First-principles data

compound, symmetry, case, method, result
rhombohedral Sc2Al2C2Sn, "R3m, no. 160", -, DFT-r2SCAN, formation energy -0.04 eV per atom
ScNbC2, R-3m, +0.5% biaxial strain in the (0001) plane, DFT-PBEsol, lattice constant a 3.191 Å; lattice constant c 15.73 Å; density 5.812 g/cm³; mean distance to the nearest neighbour 2.241 Å; shortest distance from C to its first shell of neighbours 2.220 Å; longest distance from C to its first shell of neighbours 2.304 Å